Formula, Symmetry, Case, Method, Volume [A^3/atom]
Cu2 La1 Lu1 O2 Se2, "P4mm, #99", -1.6% uniaxial strain along [100], r²SCAN, 16.9